First-principles data

compound & space group & case & functional & remark & result & measured \\
\hline
hafnium titanium carbide Hf$_{5}$Ti$_{2}$C$_{7}$ & No. 2 & B$_\text{C}$ center (site 2 of 4), 1 of 14 replaced & PBEsol & - & energy of substitution 1.25 eV & - \\
niobium oxide Nb$_{4}$O$_{5}$ & No. 137 & C$_\text{O}$ center (site 2 of 2), 1 of 20 replaced & MACE-MPA-0 (machine-learned potential) & - & energy of substitution 4.39 eV & - \\
Cu$_{2}$TeBr$_{6}$ & No. 148 & V$_\text{Br}^{0}$ center, 36-atom supercell, elemental reference states & HSE06+D3(BJ) & doubtful: it includes the strain energy of another functional's geometry & E$_{form}$ 1.92 eV & - \\
stannite CZGS & - & boron substituting for copper, 1 in 8 & HSE06 & doubtful & calculated max. energy gap near E$_{F}$ 1.040 eV & undoped Cu2ZnGeS4 (stannite, I-42m): band gap = 2.25 eV (300 K, direct) \\
spinel germanium(IV) nitride & - & Ta$_\text{Ge}$ center (4-fold site), 1 of 12 replaced & r2SCAN & - & length of lattice vector a 8.294 Å; average bond length at the dopant site (4 nearest neighbors) 1.958 Å; relative variation of the volume per atom 2.899 % & - \\
rubidium copper trichloride (RbCuCl$_{3}$) & No. 140 & (100)-oriented surface, 7.0-Å-thick slab & BEEF-vdW & - & calculated bandgap energy 0.00 eV & - \\
La$_{8}$GeSe$_{7}$ & No. 139 & V$_\text{La}^{0}$ center (site 3 of 3), 32-site supercell & PBEsol & - & N(E) within ~0.4 eV of E$_{F}$ 0.483 states/eV per atom & - \\
magnesium metasilicate post-perovskite & - & Nb$_\text{Si}$ center, 1 of 12 replaced & r2SCAN & - & total spin magnetic moment of the cell 1 Bohr magnetons & - \\
RaPo3 & P4/mbm & (100) surface, 12.3 Å film & HSE06 & - & valence band maximum below the vacuum level 5.03 eV & - \\
BaSbAs & P21/m & (010) surface, 6.4 Å film & PBEsol & - & vacuum work function 3.36 eV & - \\
Fe-Pd-Au compound FePd$_{3}$Au & No. 15 & (001)-oriented surface, 4.5-Å-thick slab & PBEsol+DMFT & - & largest local d moment surviving at long times in the paramagnet 3.050 Bohr magnetons; largest instantaneous d-shell moment m$_{inst}$ 3.129 Bohr magnetons & - \\
silver nickel gallium fluoride Ag$_{2}$NiGaF$_{8}$ & No. 65 & (010)-oriented surface, 11.1-Å-thick slab & PBEsol & doubtful & surface energy per unit area 0.14 J/m² & - \\